Calculated properties

ordered Ge$_{0.6}$Sn$_{0.4}$S$_{0.6}$Se$_{1.4}$ (P3m1) by r²SCAN+rVV10 => crystal density 5.247 g/cc, average nearest-neighbor distance 2.575 angstrom, a 3.641 angstrom, lattice parameter c 30.45 angstrom, mean bond length between the Ge site and its 6 nearest neighbours 2.528 angstrom
Ni$_2$Au$_3$Sr (P6/mmm) by r²SCAN => crystal density 11.99 g/cc, average nearest-neighbor distance 2.707 angstrom, a 5.574 angstrom, lattice parameter c 4.096 angstrom, mean bond length between the Sr site and its 18 nearest neighbours 3.378 angstrom
Cu$_8$Mo (I4/mmm) by GGA-PBEsol => crystal density 9.335 g/cc, average nearest-neighbor distance 2.461 angstrom, a 9.111 angstrom, lattice parameter c 2.590 angstrom, mean bond length between the Cu site and its 12 nearest neighbours 2.597 angstrom
CoFe$_2$Cu$_3$ (Pm) by GGA-PBEsol => crystal density 8.967 g/cc, average nearest-neighbor distance 2.426 angstrom, a 2.436 angstrom, b-axis lattice constant 4.109 angstrom, lattice parameter c 6.733 angstrom, angle between the a and c axes of the conventional cell 96.90 deg
RuIrSr (Imma) by r²SCAN => crystal density 11.11 g/cc, average nearest-neighbor distance 2.803 angstrom, a 5.141 angstrom, b-axis lattice constant 5.590 angstrom, lattice parameter c 7.926 angstrom, mean bond length between the Ru site and its 6 nearest neighbours 2.686 angstrom
Pt$_3$SnS$_8$ (C2/m) by r²SCAN+D3(BJ) => crystal density 6.670 g/cc, average nearest-neighbor distance 2.403 angstrom, a 10.84 angstrom, b-axis lattice constant 7.146 angstrom, lattice parameter c 6.174 angstrom, angle between the a and c axes of the conventional cell 90.14 deg
NbLaPb$_2$O$_6$ (C2/m) by r²SCAN => crystal density 7.918 g/cc, average nearest-neighbor distance 2.126 angstrom, a 10.05 angstrom, b-axis lattice constant 5.898 angstrom, lattice parameter c 6.284 angstrom, angle between the a and c axes of the conventional cell 123.3 deg
NbWRuNi5 (Pmm2) by r²SCAN => crystal density 11.29 g/cc, average nearest-neighbor distance 2.542 angstrom, a 3.634 angstrom, b-axis lattice constant 3.752 angstrom, lattice parameter c 7.239 angstrom, mean bond length between the Ni site and its 12 nearest neighbours 2.592 angstrom